DFT results

Compound  Space group  Functional  Calculated min. direct gap [eV]
LaBi5Al2O12  Cm  r2SCAN  3.164